Computed values

Ti3Nb in Amm2, No. 38
functional: r²SCAN
V/N: 17 Å³/atom

B2 NiAl in Pm-3m, Rh substituting for Ni, 1 in 16
functional: HSE06
electronic density of states near the Fermi level (within about 0.4 eV): 0.281 states/eV per atom

ordered Hf0.375Ti0.625N in R-3m, No. 166
functional: BEEF-vdW
electronic density of states near the Fermi level (within about 0.4 eV): 0.398 states/eV per atom

La2Pd3InSi4 in P-4m2, No. 115, point defect Cu_{Pd} (5-fold site), 1 in 12
functional: r²SCAN
cell length a: 4.282 angstrom
unit cell dimension c: 10.41 angstrom
average nearest-neighbor distance at the 5-coordinate dopant site: 2.411 angstrom
change in cell volume per atom: -0.437 %

GaSe in Cm, No. 8
functional: PET-MAD-S 1.6+D3(BJ) (machine-learned potential)
shear modulus (VRH average): 19.32 GPa
VRH Young's modulus: 48.37 GPa
Poisson's ratio νH in the Hill approximation: 0.252

Ta6Nb in R-3, (10-11) surface, 8.2 Å film
functional: vdW-DF
remark: doubtful: it includes the strain energy of another functional's geometry
surface formation energy: 2.6 J m⁻²

MgRh2 in Fd-3m, No. 227, point defect Ir_{Rh}, 1 in 16
functional: r²SCAN
cell length a: 7.242 angstrom
average nearest-neighbor distance at the 6-coordinate dopant site: 2.557 angstrom
change in cell volume per atom: 0.209 %

RbLiH2Br2Cl2 in C2
functional: PBEsol+D3
longitudinal wave velocity of the polycrystalline aggregate: 2.798 km/s
vt (polycrystal): 1.386 km/s
Debye temperature (elastic): 161.7 K